Computed values

O_i near the a-La2O3/a-SiO2 interface (a-La2O3 side, 5.3 Å from interface 1, nearest neighbors 3 La and 1 O (q = +2), 4 La (q = -2)) was studied in DFT (r2SCAN) (remark: one site in one model; shallow levels aren't counted; includes a wider rearrangement of the stack; the defect moves or rebonds away from this site), where its stable defect charge at EF − EV = 0, with EV that of a-La2O3 equals 2 e and its q at EF = E_CBM of amorphous La2O3 equals -2 e.